{"formula": "baddeleyite-type hafnium oxide", "case": "manganese-for-hafnium substitution (Mn_Hf), charge +1, spin 2, about C1 symmetry, nucleus: O with 1 Mn at 1.84 Å and 2 Hf at 2.09 to 2.15 Å, 1.84 Å from the atom with the most spin", "xc": "r2SCAN on HSE06 geometries", "remark": "the ground state is unsure", "quadrupolar coupling constant χ of oxygen-17 [MHz]": -4.50, "spin density integrated over the atom's Voronoi cell [electrons]": 0.049}
{"formula": "alpha-quartz SiO2", "sg": "P3221", "case": "Se on O's site, charge -1, spin 1/2, about C1 symmetry, nucleus: O with 2 Si at 1.60 to 1.62 Å, 4.09 Å from the atom with the most spin", "xc": "r2SCAN on HSE06 geometries", "remark": "this charge is never the stable one", "quadrupolar coupling constant χ of oxygen-17 [MHz]": -4.78, "spin density integrated over the atom's Voronoi cell [electrons]": 0.005}
{"formula": "theta-alumina", "case": "nitrogen-for-oxygen substitution (N_O), charge +2, spin 1/2, on the O site with 3 Al at a mean 1.83 Å, about C1 symmetry, nucleus: O with 1 N at 1.38 Å and 2 Al at 1.85 to 2.24 Å, 1.38 Å from the atom with the most spin", "xc": "r2SCAN on HSE06 geometries", "quadrupolar coupling constant χ of oxygen-17 [MHz]": -11.8, "spin density integrated over the atom's Voronoi cell [electrons]": 0.194}